DFT results

Calculations on the interface of GaN with In0.25Al0.1875Ga0.5625N, pseudomorphic on GaN(0001) with HSE06+SOC (remark: this method failed a lab check: barrier for holes) yield a hole barrier from the first layer into the second of -0.079 eV.

Calculations on the interface of InSb0.25P0.75 with CdSe0.375S0.625, pseudomorphic on CdS0.3125Se0.6875(110) with HSE06+SOC yield a hole barrier from the first layer into the second of 1.089 eV, a calculated first layer's gap of 0.701 eV and a calculated second layer's gap of 1.667 eV.

Calculations on Ge0.875Sn0.125/In0.3125Ga0.6875P on GaAs(110) with HSE06+SOC yield a hole barrier from the first layer into the second of 1.219 eV, a calculated first layer's gap of 0.268 eV and a calculated second layer's gap of 1.924 eV.

Calculations on the interface of In0.125Ga0.875P0.375Sb0.625 with AlSb0.4375As0.5625, pseudomorphic on InP(001) with HSE06+SOC yield a hole barrier from the first layer into the second of 0.523 eV and a calculated second layer's gap of 1.553 eV.

Calculations on Sr0.5Pb0.5ZrO3/BiInO3 on BiInO3(001) with a dielectric-dependent hybrid+SOC yield a hole barrier from the first layer into the second of 0.096 eV, a calculated first layer's gap of 4.259 eV and a calculated second layer's gap of 3.432 eV.

Calculations on ZnSe0.8125Te0.1875/Ge on Ge(110) with HSE06+SOC yield a hole barrier from the first layer into the second of -1.164 eV, a calculated first layer's gap of 2.020 eV and a calculated second layer's gap of 0.716 eV.

With a dielectric-dependent hybrid+SOC, we obtain for the interface of β-AlGaO3 with β-Ga0.75Al1.25O3, pseudomorphic on β-AlGaO3(−201) (remark: this method failed a lab check: barrier for holes) a hole barrier from the first layer into the second of 0.098 eV.

With a dielectric-dependent hybrid+SOC, we obtain for the interface of β-In0.25Al0.75GaO3 with β-Ga2O3, pseudomorphic on β-Ga2O3(010) (remark: this method failed a lab check: barrier for holes) a hole barrier from the first layer into the second of 0.018 eV.

With HSE06+SOC, we obtain for the interface of ZnTe with Ga0.9375Al0.0625Sb, pseudomorphic on InAs(110) a hole barrier from the first layer into the second of -0.795 eV, a calculated first layer's gap of 1.990 eV and a calculated second layer's gap of 0.665 eV.

Calculations on the interface of Mg0.6875Cd0.3125Te with Ga0.125In0.875Sb, pseudomorphic on Mg0.6875Cd0.3125Te(110) with HSE06+SOC (remark: a layer has next to no gap) yield a hole barrier from the first layer into the second of -1.260 eV, a calculated first layer's gap of 2.357 eV and a calculated second layer's gap of 0.047 eV.

Calculations on the interface of β-Al0.5In0.25Ga1.25O3 with β-Ga1.25Al0.75O3, pseudomorphic on β-Ga2O3(001) with a dielectric-dependent hybrid+SOC (remark: this method failed a lab check: barrier for holes) yield a hole barrier from the first layer into the second of 0.103 eV.

With a dielectric-dependent hybrid+SOC, we obtain for the interface of LaY0.5Al0.5O3 with PbHfO3, pseudomorphic on PbHfO3(001) a hole barrier from the first layer into the second of -0.903 eV, a calculated first layer's gap of 6.542 eV and a calculated second layer's gap of 3.484 eV.